CoH$_6$Sr$_2$ (111) (space group Fm$\bar{3}$m, #225), film 12.9 angstroms in thickness
functional: GGA-PBE
γ$_{surf}$: 0.49 J/m²

Ag$_2$Cl$_3$Cs$_2$I$_3$ (space group Fmm2, #42)
functional: MACE-MPA-0+D3(BJ) (machine-learned potential)
atomic volume: 34.9 A^3/atom

tetragonal O$_2$Zr
functional: r²SCAN
calculated band-gap energy: 4.60 eV
observed: band gap = 5.8 eV (tetragonal)

CuNa$_2$O$_2$ (010) (space group Immm, #71), film 4.5 angstroms in thickness
functional: RPBE
remark: doubtful
WF: 2.03 eV

GaN$_2$Sc (space group P3m1, #156)
functional: GGA-PBE
lattice parameter along the a axis: 3.388 angstrom
c-axis lattice parameter: 5.303 angstrom
density: 4.495 g/cm^3
average nearest-neighbor distance: 2.005 angstrom
average distance between Ga and its 4 nearest neighbours: 2.019 angstrom

Ag$_2$O$_6$TiW (space group R3, #146)
functional: LDA+U
remark: doubtful
calculated band-gap energy: 0.89 eV

Ge$_2$O$_8$SiSn (space group Cmm2, #35), neutral v$_{\mathrm{Ge}}$ (site 1 of 2), pure-element reservoirs, 24-atom supercell
functional: GGA-PBE
formation enthalpy: 9.91 eV

HfO$_4$V (space group I$\bar{4}$m2, #119)
functional: PW91
calculated band-gap energy: 0.00 eV